Computed values

crystal	space group	case	method	remark	result
amorphous indium gallium zinc oxide with an atomic ratio of In:Ga:Zn = 2:1:2	-	O atom (neighbours Ga at 1.87 Å (which has 4 O), Zn at 2.04 Å (4 O), In at 2.14 Å (5 O), In at 2.38 Å (6 O)), defect-free, quenched sample 5	LAK ΔSCF on r²SCAN geometries	not checked against measurements; a learned potential made the glass	XPS chemical shift ΔEb of the O 1s level relative to its mean in the defect-free film 0.76 eV
the gas-phase oxygen transfer Ir(hfac)(CO)2 + N2O → IrO(hfac)(CO)2 + N2	-	hfac: hexafluoroacetylacetonate	ωB97M-V//ωB97X-D3(BJ)	this method missed its lab check on activation energies; a far lower saddle may exist	enthalpy of the singlet transition state for step 1 of 2 relative to the separated reactants at 298 K 179.9 kJ mol⁻¹
monoclinic zirconium oxide	-	silicon-aluminum pair (Si_Zr–Al_Zr), charge 0, spin 1/2, about C1 symmetry, nucleus: O with 1 O at 2.12 Å and 3 Zr at 2.16 to 2.22 Å, with the most spin	DFT-HSE06	a lower, rearranged state exists	¹⁷O HFC principal value Aii (lowest in magnitude) 7.62 MHz; ¹⁷O principal hyperfine coupling constant (middle by magnitude) 8.79 MHz; principal component of A(¹⁷O) with the largest absolute value -267 MHz; core-polarization contribution to the ¹⁷O isotropic hyperfine coupling constant 79.3 MHz
luzonite Ga₀.₇₅Al₀.₂₅As	P-43m	substitutional silver impurity at the gallium site (Ag_Ga), an ordered alloy	DFT-HSE06	-	zero-phonon line for electron capture in charge state -1 0.92 eV; relaxation energy for electron capture in charge state -1 0.11 eV; average phonon energy ⟨ħω⟩ for electron trapping at a defect of charge -1 26 meV; lower bound on the Huang–Rhys factor S for electron capture in charge state -1 4.2; classical NMP barrier (e⁻ capture, initial charge state -1) 1.53 eV; emission peak energy for radiative electron capture in charge state -1 0.82 eV